Q: What does r²SCAN+rVV10 give for CH₂F₂ on clean Ir(111) (adsorbed as the whole molecule, 0.98 per square nanometre)?
A: The shortest non-bonded adsorbate F to surface Ir distance is 3.02 Å, the largest change in C-H bond length on adsorption is 0.004 Å and the largest change in C-F bond length on adsorption is 0.004 Å.